With rev-vdW-DF2, we obtain for the elementary step H2* → 2H* on the Ni(111) surface (remark: this method missed its lab check; it probably has a faster way to split) a forward activation barrier from the adsorbed reactant of 0.07 eV and a transition-state energy relative to the gas-phase reactant of -0.19 eV. Calculations on a Zn atom (bonded to 4 O; 3.65 Å from the defect) at an O vacancy (charge +2; the missing O was bonded to 1 In, 1 Ga and 1 Zn; nearest metals Zn at 2.3 Å, In at 2.6 Å, Ga at 2.7 Å, Zn at 3.2 Å and In at 3.4 Å) in amorphous InGaZnO4 with LAK on r²SCAN geometries (remark: such values missed their lab check; a learned potential made the glass) yield a ⁶⁷Zn quadrupole coupling constant (C_Q) of 16.2 MHz. With r²SCAN, we obtain for a free-standing 1.9 nm thick (111) film of Ag [Fm-3m] (8 atomic layers) (remark: not checked against measurements) an energy per atom relative to the bulk crystal at 0 K of 0.104 eV/atom and an excess energy per unit nominal surface area at 0 K of 0.91 J m-2. With a collision-limit estimate on ωB97M-V//PBE0-D3(BJ), we obtain for the gas-phase reaction Hf(SiCl3)Cl3 → HfCl3 + SiCl3 (remark: not checked against measurements) a common logarithm of an upper bound on the high-pressure-limit rate constant in s⁻¹ at 200 °C of -10.1, a common logarithm of an upper bound on the high-pressure-limit rate constant in s⁻¹ at 300 °C of -4.9 and a common logarithm of an upper bound on the high-pressure-limit rate constant in s⁻¹ at 400 °C of -1.3. Calculations on the vacancy-Sn pair (VN–SnGa) in hexagonal GaN (net spin moment: 0 μB for charge +2, 1 μB for charge +1) with HSE06 (remark: such barriers missed their lab check, and real ones can be far lower) yield a classical hole capture barrier at charge +1 from the configuration coordinate diagram of 1.15 eV. Calculations on the [010]-oriented step edge on the (100) face of cubic Rh [Fm-3m, cubic] (unreconstructed, monatomic step, from vicinal (701), terrace width 13.2 Å) with LDA on rescaled PBEsol geometries (remark: such dipoles came out smaller than the few measured ones) yield a step dipole per period along the edge (positive values lower the work function) of 0.234 D. With r²SCAN+rVV10 on r²SCAN geometries, we obtain for decohesion between adjacent (11-22) planes in hexagonal TaN [P-6m2, hexagonal] (WC-type phase, cut through a 1.03 Å interlayer gap, Ta and N atoms in the outermost plane of each half) (remark: not checked against measurements) a relaxed W_sep (1×1 cell, total for the two surfaces) of 7.49 J m-2, a sum of the unrelaxed surface energies of the two cleavage faces (γ1 + γ2) of 8.27 J m-2 and a rigid-block cohesive strength estimated at the separation of maximum traction in r2SCAN of 62.1 GPa. With B2GP-PLYP-D3(BJ)//ωB97X-D3(BJ), we obtain for the gas-phase DEA channel W(C6H6)2 + e⁻ → W(C6H6)⁻ + C6H6 (remark: not checked against measurements; a ground state's spin is unsure) a thermochemical reaction threshold ΔE(0 K) of 3.47 eV. With HSE06 + Boltzmann transport with a constant relaxation time, we obtain for orthorhombic ScPtSi [Pnma, orthorhombic] (r²SCAN geometry, b < a < c setting) (remark: the same calculation in r2SCAN missed its lab check on Hall coefficients for a constant mean free path; so anisotropic that a polycrystal's value can lie far from the mean) an ordinary Hall effect (OHE) coefficient in a weak a-axis magnetic field at 295 K (negative for electrons) of 5.68 ×10⁻¹⁰ m³/C, an ordinary low-field Hall coefficient RH for B ∥ b at 295 K (negative for electrons) of 2.48 ×10⁻¹⁰ m³/C, an ordinary Hall coefficient R0 in the low-field limit (T = 295 K, H ∥ c, negative for electrons) of 2.56 ×10⁻¹⁰ m³/C and a directionally averaged low-field Hall coefficient R0 at T = 295 K of 3.57 ×10⁻¹⁰ m³/C. With RPBE-D3//r²SCAN+rVV10, we obtain for SF6 adsorbate on dimerized Si0.5Ge0.5(100), 2×1 reconstruction, every dimer atom carrying exactly one H (coverage 0.82 per nm², reacted: split into SF4 (unbound) and 2 × F (on Si), 2 S-F bonds opened) (remark: not checked against measurements; one random arrangement of the alloy; other products may be lower) a reactive adsorption energy relative to the gas-phase molecule (negative = exothermic) of -3.95 eV. With HISS, we obtain for an O vacancy in amorphous In-Ga oxide (In:Ga = 1:2) (180-atom sample no. 7) (remark: a learned potential made the glass; not checked against measurements) a defect level +2/0 below EC (positive = below the CBM), with each charge state at its minimum-energy site of -0.14 eV. Calculations on a single Ni atom on unsupported pristine trigonal-prismatic (1H) monolayer MoS2 at 6% equibiaxial tensile strain with HSE06+rVV10 on r²SCAN+rVV10 geometries (remark: the same calculation in r2SCAN+rVV10 missed its lab check) yield a depth of the deepest binding site below the free-atom energy (positive if bound) of 2.59 eV and a transition-state energy relative to the isolated atom, for passage through the sheet of -1.35 eV.